Simulation summary

Q: What does SevenNet-l3i5 (machine-learned potential) give for ScTi4Ir5 (P4/mmm)?
A: The formation energy from the elements is -0.93 eV/atom.

Q: What does TASK give for the (0001) surface plane of PdRh2 (P-3m1, #164) (6.6 Å thick film)?
A: The DOS near E_F (about ±0.2 eV) is 2.171 states/eV per atom.

Q: What does r2SCAN meta-GGA give for the point defect N_i^0 in OSc2Sn2Ti2 (I4/mmm, #139) (35-atom supercell, elemental reference states)?
A: The E_f is -1.37 eV.

Q: What does DFT-LDA give for a substitutional vanadium impurity at the tungsten site (next to 1 S and 5 Se) in S3Se5TaW3 (P1, #1) (1 in every 6 substituted)?
A: The DOS near E_F (about ±0.4 eV) is 0.437 states/eV per atom.

Q: What does HSE06 hybrid DFT give for the point defect V_Te^0 in Ag2SrTe2 (I4/mmm, #139) (25-atom host supercell)?
A: The calculated largest gap near E_F is 1.516 eV and the calculated gap between the highest occupied and lowest unoccupied levels is 1.516 eV.

Q: What does DFT (PBEsol) give for the (010) surface plane of AgGaS3Zn (Cm, #8) (9.5 Å thick film)?
A: The electron affinity is 4.11 eV.

Q: What does HSE06 hybrid DFT give for the (11-20) surface plane of HoKS2 (R-3m, #166) (8.0 Å thick film) (remark: not the ground state)?
A: The maximum local spin moment is 3.957 μ_B.

Task: estimate the r2SCAN meta-GGA result for the point defect Ge_S^0 (site 1 of 2) in AsGeLa4S2 (P2/m, #10) (32-atom host supercell).
Answer: DOS near E_F (about ±0.4 eV) 0.233 states/eV per atom

Q: What does HSE06 hybrid DFT give for the (11-20) surface plane of CuKTe (P-6m2, #187) (15.4 Å thick film)?
A: The average distance from each atom to its closest neighbor is 2.824 Å, the film thickness measured between the outermost atomic centers is 13.72 Å and the minimum nearest-neighbour distance is 2.430 Å.

Task: estimate the N12 result for the point defect Zr_W in CoPt2W (I4/mmm, #139) (1 in every 9 substituted).
Answer: DOS near E_F (about ±0.4 eV) 1.026 states/eV per atom, spin polarization near the Fermi level -23.37 %, total magnetization of the cell 4.703 μ_B and maximum local spin moment 0.917 μ_B

Task: estimate the rVV10 result for ScInS3 (P21/m).
Answer: hole conductivity effective mass (directional harmonic mean) 0.604 m_e

Q: What does DFT (PBEsol) give for a (100) film of Zr2ZnIn (about 11 Å thick ({110} on the underlying tetragonal axes), with Cd for the outermost In)?
A: The DOS near E_F (about ±0.2 eV) is 1.135 states/eV per atom.

Task: estimate the DFT (PBEsol) result for the point defect C_N (site 6 of 6) in HfN6Ta3 (P2_1/m, #11) (1 in every 24 substituted).
Answer: DOS near E_F (about ±0.4 eV) 0.160 states/eV per atom

Task: estimate the r2SCAN meta-GGA result for the (110) surface plane of FeMoTa2 (Fm-3m, #225) (8.8 Å thick film).
Answer: DOS near E_F (about ±0.2 eV) 0.788 states/eV per atom

Q: What does r2SCAN meta-GGA give for the point defect Mn_Cr^0 in Cr2MnO8Te (Cmmm, #65) (24-atom host supercell) (remark: not the ground state; doubtful: the average over energy may be far from the value at the Fermi level itself, and can even change the other way)?
A: The spin polarization near the Fermi level is 94.22 %.

Task: estimate the r2SCAN+SOC result for the point defect Zn_Zr^0 in Bi2Hf3ZnZr3 (P31m, #157) (27-atom supercell, elemental reference states) (remark: doubtful: it includes the strain energy of another functional's geometry).
Answer: E_f 1.98 eV

Task: estimate the HSE06 hybrid DFT result for the (100) surface of SrS3 (P-421m) (10.0 Å film).
Answer: calculated minimum vertical band gap 2.330 eV

Task: estimate the HSE06 hybrid DFT result for the (10-11) surface plane of Al2Cu3Pd4 (P-3m1, #164) (9.9 Å thick film).
Answer: calculated band gap E_g 0.00 eV

Task: estimate the AM05 result for BaCaCu2Si2 (P-3m1, #164).
Answer: formation energy from the elements -0.31 eV/atom

Q: What does DFT (PBEsol) give for Ni2RhSc4 (R-3m, #166) (remark: without LO-TO splitting)?
A: The ω_max(Γ) is 265 cm⁻¹.

Task: estimate the r2SCAN meta-GGA result for Al3InSb4 (R3m, #160).
Answer: lattice parameter along the a axis 4.436 Å and cell length c 43.51 Å

Task: estimate the MS-PBEl result for the point defect Ge_i^0 in GeInNa (F-43m, #216) (24-atom supercell, elemental reference states) (remark: doubtful: it includes the strain energy of another functional's geometry).
Answer: E_f 1.68 eV

Q: What does r2SCAN-L give for the point defect Au_Pd (site 2 of 7) in Pd13Pt3 (Amm2, #38) (1 in every 26 substituted) (remark: doubtful: it includes the strain energy of another functional's geometry)?
A: The substitutional energy is -0.05 eV.

Q: What does vdW-DF give for the (110) surface plane of CaGa2Ni (Cmcm, #63) (7.4 Å thick film) (remark: doubtful: it includes the strain energy of another functional's geometry)?
A: The surface formation energy is 1.10 J m⁻².